Computed values

When (Mg, Ti) co-doped layered hexagonal GaN with 8.33% Mg and 8.33% Ti on the cation sites, layers held flat (clamped to the wurtzite phase's (0001) plane at -2% biaxial strain, one quasi-random Ga40Mg4Ti4N48 cell) is calculated with HSE06 on r²SCAN+rVV10 geometries (remark: not checked against measurements), the top of the valence band relative to that in the wurtzite film after aligning at the anion sites is 0.17 eV and the conduction band offset (this phase's CBM minus the wurtzite film's, aligned on the anions) is 0.49 eV.

When (Mg, Hf) co-doped layered hexagonal AlN with 8.33% Mg and 8.33% Hf on the cation sites, layers held flat (clamped to the wurtzite phase's (0001) plane at +3% biaxial strain, one quasi-random Al40Mg4Hf4N48 cell) is calculated with HSE06 on r²SCAN+rVV10 geometries (remark: not checked against measurements), the top of the valence band relative to that in the wurtzite film after aligning at the anion sites is 0.79 eV and the conduction band offset (this phase's CBM minus the wurtzite film's, aligned on the anions) is 0.16 eV.

When h-BN-like AlN with 6.25% Zr and 2.08% compensating vacancies on the cation sublattice, constrained to be planar (clamped to the wurtzite phase's (0001) plane at -3% biaxial strain, one quasi-random Al44Zr3N48 cell) is calculated with HSE06 on r²SCAN+rVV10 geometries (remark: not checked against measurements), the top of the valence band relative to that in the wurtzite film after aligning at the anion sites is 0.16 eV and the conduction band offset (this phase's CBM minus the wurtzite film's, aligned on the anions) is 0.15 eV.

We ran HSE06 on r²SCAN+rVV10 geometries on layered hexagonal (held flat) GaN with Mg on 8.33% of the cation sites and Zr on 8.33% of the cation sites (clamped to the wurtzite phase's (0001) plane at 0% biaxial strain, one quasi-random Ga40Mg4Zr4N48 cell) (remark: not checked against measurements) and found that its top of the valence band relative to that in the wurtzite film after aligning at the anion sites is 0.48 eV and its conduction band offset (this phase's CBM minus the wurtzite film's, aligned on the anions) is 0.23 eV.